compound & space group & experiment & theory & result \\
\hline
triclinic K3H2At3 & No. 2 & - & r2SCAN+rVV10 & VB1–VB2 splitting 0.00 eV \\
VP2O7 & P21/c & - & HSE & calculated band gap 3.0 eV \\
hexagonal Ti10Al3Sb3 & No. 189 & - & r²SCAN & plasma frequency ω_p 2.19 eV; root mean square (RMS) electron velocity on the Fermi surface 2.36 ×10⁵ m/s; interconnect figure of merit ρλ 25.3 ×10⁻¹⁶ Ω m²; lowest free-carrier plasma energy 1.85 eV; max. plasma freq. 2.76 eV; resistivity–mean free path product along the best axis 17.5 ×10⁻¹⁶ Ω m² \\
monoclinic RbNdGeS4 & No. 11 & - & r2SCAN+rVV10 shifted to the HSE06 gap & refractive index n (λ → ∞) 2.20; electronic dielectric constant 4.85; index of refraction n for 589 nm light 2.29; double refraction at long wavelengths 0.089; birefringence at 589 nm 0.110; Abbe's number 18 \\
triclinic KCuP3O9 & No. 1 & - & r²SCAN & volume magnetization μ_0M 0.056 T \\
monoclinic TlMgF5 & No. 15 & - & r²SCAN & E_hull 23 meV/atom; cohesive energy E_c 3.94 eV atom⁻¹; crystallographic density D_x 5.53 g/cm^3; spin-orbit-corrected formation energy per atom -2.748 eV atom⁻¹ \\
tetragonal Sr2LaPt4Sn3 & No. 115 & - & r²SCAN & spectral reflectance R(λ) at 450 nm 44 %; spectral reflectance R(λ) at 550 nm 49 %; spectral reflectance R(λ) at 633 nm 55 %; spectral reflectance R(λ) at 650 nm 55 % \\
monoclinic CuCd2InSe4 & No. 8 & - & r2SCAN+rVV10 & average volume per atom 26 A^3/atom \\
rhombohedral K6PaO6 & No. 148 & - & r²SCAN & bandgap pressure coefficient α_P -6.9 meV/GPa; calculated hydrostatic deformation potential of the gap (dE_g/dlnV) 0.15 eV; calculated volume deformation potential of the minimum direct band gap 0.02 eV; normalized volume derivative of the magnetic moment, (V/M)(dM/dV) 0.04; bulk modulus 22.2 GPa \\
Rb2Au2TeSe & Amm2 & - & r2SCAN+rVV10 & average volume per atom 34 A^3/atom \\
hexagonal CaO & No. 194 & CaO (Fm-3m): band gap 7.0 eV & HSE & calculated band gap 4.6 eV \\
tetragonal Hf2CrZn & No. 123 & - & r²SCAN & mean net atomic charge of Hf from Bader analysis 0.99 e; mean net atomic charge of Cr from Bader analysis -0.87 e; mean net atomic charge of Zn from Bader analysis -1.11 e \\